Calculations on the Zn_{Ga} defect in Au1 Ga1 Li2 [F4̄3m] (site fraction 1/8) with DFT-r2SCAN yield an electronic density of states near the Fermi level (within about 0.4 eV) of 0.285 states/eV per atom.
Calculations on As1 Mn1 W1 [P4/nmm] with DFT-PBE yield a formation energy from the elements of 0.16 eV per atom.
Calculations on a sheet of Br1 Cl1 Ge4 P2 with DFT-PBEsol yield a unit-cell parameter a of 3.701 angstrom, a b lattice parameter of 4.430 angstrom and a thickness t measured between outermost atomic centres of 8.323 angstrom.
With rSCAN, we obtain for the Bi_{Si} defect (next to 3 Mo, 5 Si and 2 W) in ordered W₀.₅Mo₀.₅Si₂ [P2₁/m] (x_Bi = 12.5%) an electronic density of states near the Fermi level (within about 0.4 eV) of 0.228 states/eV per atom.
With DFT-PBEsol, we obtain for the V_{N}[0] defect (next to 1 Ga and 3 In) in ordered In₀.₅Ga₀.₅N [P3m1] ((0001) biaxial strain ε = +1% (indexed on the ordered crystal's axes), 36 atoms per cell, elemental reference states) a formation enthalpy of 1.64 eV.
With DFT-PBE, we obtain for a (11-20) film of Co1 Pd1 (ca. 8 Å thick) a net spin moment of 1.12 μB per atom.
With PET-OMat-S (machine-learned potential), we obtain for a (112̄0)-oriented surface of Cd1 Mg1 S1 Se1 [P3m1] (6.3 Å thick film) a specific surface energy of 0.38 J m⁻².
With DFT-PBE, we obtain for Al5InN6 [P31m] a volume per atom of 11.4 Å³ per atom.